With DFT-HSE06, we obtain for the (110) surface of CaSrGe (F-43m) (film thickness 13.0 Å) an ionization energy of 3.30 eV.
Calculations on the (100) surface of Ga3In2As2Sb3 (Imm2) (film thickness 4.3 Å) with DFT-HSE06 yield an ionization energy of 5.07 eV.
Calculations on a freestanding sheet of SbSe2 (C2/m) (2L) with DFT (LDA) yield an ionization energy of 4.90 eV.
Calculations on a freestanding sheet of CuC4N2H4Cl2 with PBEsol+SOC yield an ionization energy of 5.39 eV.
With DFT-HSE06, we obtain for the (001) surface of PbSr2 (Pnma) (film thickness 10.1 Å) an ionization energy of 2.71 eV.
Calculations on the (11-20) surface of TaLiO2 (P63/mmc) (film thickness 4.3 Å) with DFT-HSE06 yield an ionization energy of 3.23 eV.
Calculations on the (100) surface of In2BaTe4 (P4/nbm) (film thickness 12.7 Å) with DFT-PBEsol yield an ionization energy of 5.36 eV.
Calculations on a film with its surfaces parallel to the (100) planes of MgBa2F6 (roughly 8 angstroms thick, using the ordered phase's crystallographic axes, outermost fluorine atoms replaced by bromine) with DFT-PBEsol yield an ionization energy of 6.56 eV.
Calculations on a freestanding sheet of Al2B4N5P (R3) (2L) with HSE12s (remark: doubtful) yield an ionization energy of 6.18 eV.
Calculations on the (11-20) surface of Ga3InN2Sb2 (R3m) (film thickness 5.7 Å) with DFT-HSE06 yield an ionization energy of 4.89 eV.
Calculations on the (11-20) surface of Ga4NP2Sb (P3m1) (5.7 Å film) with BLYP yield an ionization energy of 4.65 eV.
Calculations on the (100) surface of GaLaSrO4 (I4mm) (film thickness 3.8 Å) with r2SCAN+D3(BJ)-ATM yield an ionization energy of 4.77 eV.